First-principles data

At the HSE06 on r2SCAN geometries level, an O atom (bonded to 3 In and 1 Ga; 2.75 Å from the defect) at an O vacancy with one H 2.6 Å away (charge -1; as H on metal; the missing O was bonded to 3 In; the metals nearest to the vacant site are In at 1.9 Å, In at 2.2 Å, In at 2.3 Å, In at 2.9 Å and Zn at 3.2 Å) in non-crystalline In–Ga–Zn oxide with [In]:[Ga]:[Zn] = 10:1:1 (remark: such values missed their lab check; a learned potential made the glass; it may ionize in a larger cell; metals trap two of the electrons, and in HSE06 such forms are almost never as stable as charge +1) shows a quadrupole coupling C_Q of ¹⁷O of 3.30 MHz.
At the rev-vdW-DF2 level, the band of the O-H stretch of hydrogen-bonded OH bonded to Si (the higher in wavenumber of 2 such; one mode per cell) at the reacting site before the step (O)2Hf(NEtMe)2* + H2O → (O)2Hf(NEtMe)(OH)* + HNEtMe (earlier: Hf(NEtMe)4 binds at O-H and loses NEtMe as HNEtMe, then the grafted group loses NEtMe as HNEtMe to another O-H) on amorphous SiO2 with 4.1 OH per nm² (1.5 nm² cell) (remark: one small patch, and a learned potential made the glass) shows a mean length of the stretching bonds of 0.984 Å.
At the HSE06 (relaxed in HSE06) level, an O vacancy binding two H atoms in amorphous Ga-Zn-O (Ga:Zn = 1:1) (remark: a learned potential made the glass; not checked against measurements) shows a standard deviation over sites of the lowest single-hop barrier (charge 0, from two H on metals to one H on metal and a hydroxyl) of 0.10 eV.
At the HSE06 hybrid DFT level, interstitial O near the SiO2/GaN interfaces on both polar faces (0.2 Å into the GaN from interface 1, the Ga face, (0001), of GaN against SiO2, bonded to 2 Ga + 1 N at charge +2, bonded to 3 Ga at charge -2) (remark: one site in one model; a metastable level; this method missed its lab check; includes rebonding) shows a vertical level above valence band of GaN (charge -1 to -2) of 3.37 eV, a relaxation energy after the vertical transition (charge -1 to -2) of 1.28 eV, a vertical level above valence band of GaN (charge -2 to -1) of 0.82 eV, a relaxation energy after the vertical transition (charge -2 to -1) of 1.27 eV and a mass-weighted displacement ΔQ between the charge states (-1/-2) of 15.3 amu^½ Å.
According to HSE06 on r2SCAN geometries, α-Ga2O3 (R-3c) doped with H on 2.08% of the O sites (1.3×10²¹ cm⁻³) (periodically repeated neutral dopants, lattice constants fixed at the undoped r2SCAN values, no SOC) (remark: not checked against measurements) has a spectral weight kept by the unfolded band (at the Fermi surface) of 67 %, a share of the band on H (at the Fermi surface) of 0.7 % and a share of the band on the replaced atom before doping (at the Fermi surface) of 1.0 %.
At the LAK on r2SCAN geometries level, an In atom (bonded to 5 O; 2.57 Å from the defect) at interstitial H (charge +1; as a hydroxyl; nearest metals In at 2.5 Å, In at 2.6 Å, Zn at 2.7 Å, In at 2.8 Å and Zn at 2.9 Å) in a-InZnO (In:Zn = 2:1) (remark: such values missed their lab check, which had only other elements; a learned potential made the glass) shows a quadrupole coupling C_Q of ¹¹⁵In of 161 MHz.
According to r2SCAN+rVV10, a substrate-free Hf0.5Zr0.5O2 film with a thickness of 6 cation layers, cut parallel to the (001) plane of the polar Pca21 crystal (each surface takes up 3 H2O per 26 Å² cell, polar direction c, Hf and Zr ordered in alternate layers, face polarities refer to the film as cut) (remark: not checked against measurements; the film left that phase as it relaxed, and what it became depends on the search; some molecules are loosely bound and turn easily; sensitive to the arrangement of H; the k-mesh can miss a band edge) has an ionisation energy (polarization's negative face) of 5.07 eV, an electron affinity (polarization's positive face) of 1.58 eV, an electron affinity (polarization's negative face) of 0.72 eV and a calculated band gap (counting any surface states) of 4.36 eV.
According to r2SCAN meta-GGA, oxygen vacancy in amorphous In–Si–Zn–O (In:Si:Zn = 3:1:2) (averaged over sites, E_F = CBM, ½O2 reference) (remark: a learned potential made the glass; not checked against measurements; some of its traps are shallow in r2SCAN, and may ionise in a larger cell) has a formation energy (charge 0) of 3.67 eV.
At the r2SCAN molecular dynamics level, a recoiling Sb atom in AlSb in F-43m (bonded to 4 Al, 144-atom cell at 0 K, kicked along [-0.2 -1 -0.57], 29° from pointing at a bonded neighbour, on a line that passes 1.3 Å from the Al atom 2.3 Å ahead) shows a farthest excursion of the struck atom (after a recoil of 17.2 eV) of 3.58 Å.
At the ωB97X-D3(BJ) level, gaseous W(Si(CH3)3(O))ClF4 shows a dipole moment of 5.61 D.
According to CCSD(T)//ωB97X-D3(BJ), the gas-phase protolysis WO2(OH)Cl + H2O → WO2(OH)2 + HCl (remark: the same calculation in ωB97M-V missed its lab check on transition metals' reaction enthalpies) has a reaction enthalpy at 298 K of 19.7 kJ/mol.
According to RPBE//r2SCAN+rVV10, the reaction Sn(OCH3)2* + 2 F* → Sn vacancy + SnF2(OCH3)2(g) at a top Sn atom (originally bonded to 6 F) on SnF4(001) (cell area 1.65 nm²) (remark: not checked against measurements) has a desorption energy of the etch product of 1.37 eV.